Ti on Si's site near the interface of nitrided SiO2 on the polar faces of 4H-SiC, depth 3.1 Å into 4H-SiC measured from interface 1, the (0001) Si face of 4H-SiC facing nitrided SiO₂
functional: TASK
remark: one site in one model; shallow levels aren't counted
stable charge with the Fermi level at the VBM of 4H-SiC: 0.00 e
stable charge with the Fermi level at the CBM of 4H-SiC: -1 e